Simulation summary

At the DFT (PBEsol) level, layered hexagonal (held flat) Ga0.75Sc0.25N with La on 16.7% of the cation sites (stress-free, one quasi-random Ga28Sc12La8N48 cell) (remark: not checked against measurements) shows a lattice constant a of 3.565 Å and a lattice constant c of 4.770 Å.
According to RPBE, substitutional Al on the Si site at the Si-terminated CoSi<sub>2</sub>(111)/β-Si<sub>3</sub>N<sub>4</sub>(0001) coincidence interface (interfacial solute density of one atom per 0.49 nm², 4:1 surface cells in coincidence at 0°, Si<sub>3</sub>N<sub>4</sub> side strained by -1.2% and -1.2%) (remark: not checked against measurements; an idealized interface, with no sites tried inside the Si3N4) has a segregation energy from a substitutional site in bulk CoSi2 (negative if bound) (most stable site) of -0.24 eV.
According to DFT (r2SCAN), F migration by the vacancy mechanism in monoclinic HfO2 (space group P21/c) (path: the lowest for long-range travel within one plane, on O's site, paired with a vacancy of O, charge +3) (remark: the pair may not be bound; a rival form or path lies close; not checked against measurements) has a migration volume (positive if pressure raises the barrier) of -2.7 Å³, a slope of the migration barrier with tensile biaxial strain in the (001) plane of 13 meV/% and a slope of the migration barrier with tensile strain under uniaxial stress along [100] of 8 meV/%.
According to optB88-vdW//rev-vdW-DF2, SiH<sub>3</sub>Br_ads → SiH<sub>2</sub>Br_ads + H_ads on silicon-terminated NbSi<sub>2</sub>(10-12) (remark: the same calculation in rev-vdW-DF2 missed its lab check; it probably has a faster way to split; the top lies below the separated reactants or products) has an activation barrier from the adsorbed reactant of -0.03 eV and an energy of the transition state relative to the gas-phase reactant of -0.88 eV.
At the DFT (r2SCAN) level, an O atom (bonded to 3 In and 1 Ga; 3.70 Å from the defect) at interstitial H (charge -1; as a hydroxyl; nearest metals Ga at 2.4 Å, Ga at 2.5 Å, Ga at 2.7 Å, In at 2.8 Å and Ga at 2.9 Å) in amorphous InGaZnO4 (remark: not checked against measurements; a learned potential made the glass; it may ionize in a larger cell; metals trap two of the electrons, and in HSE06 such forms are almost never as stable as charge +1; without the cell's charged background, about 0.2 eV higher per unit of positive charge; with the core hole its sign may differ) shows an initial-state O 1s binding-energy shift (relative to its element's mean in the defect-free film) of 0.26 eV and an initial-state O 1s binding-energy shift (relative to the same atom without the defect) of 0.06 eV.
At the PBE0-D3(BJ) on r2SCAN+rVV10 geometries level, the reaction Y-O + HF → Y-F + H-O of one molecule with one Y-O bond in amorphous-phase Y<sub>2</sub>O<sub>3</sub> (minimum over the sampled bonds of this type) (remark: the same calculation in r2SCAN+rVV10 missed its lab check on reaction energies; a learned potential made the glass; the search is unsure in glasses with a metal; the attacked bond doesn't fully break) shows a reaction energy (from the free gas and the empty glass, negative if favourable) of -2.42 eV.
At the hybrid DFT (HSE06) level, Zr substituting for Si in α-quartz silica (space group P3<sub>2</sub>21, no. 154) (charge -1, spin 1/2, about C2 symmetry, nucleus: Zr with 4 O at 2.00 to 2.02 Å, part of the defect and with the most spin) (remark: hardly checked against measurements for such a metal; a lower, rearranged state exists; much of the isotropic part may be the PAW potential's error; the isotropic part is numerically unsure by about 3 MHz; the orbital term is left out, and may be large; the isotropic part lacks core polarization) shows a principal ⁹¹Zr hyperfine value (smallest in size) of -283 MHz, a principal ⁹¹Zr hyperfine value (middle in size) of -287 MHz and a principal ⁹¹Zr hyperfine value (largest in size) of -304 MHz.
At the hybrid DFT (HSE06) level, the Rh interstitial in silicon (Si) (charge 0, spin 1/2, about C2v symmetry, nucleus: Rh with 10 Si at 2.41 to 2.89 Å, part of the defect and with the most spin) (remark: sensitive to the k-mesh) shows a net spin on the atom (in its Voronoi cell) of 0.487 electrons, a net s spin on the atom (in its PAW sphere) of 0.001 electrons, a net p spin on the atom (in its PAW sphere) of -0.001 electrons and a net d spin on the atom (in its PAW sphere) of 0.482 electrons.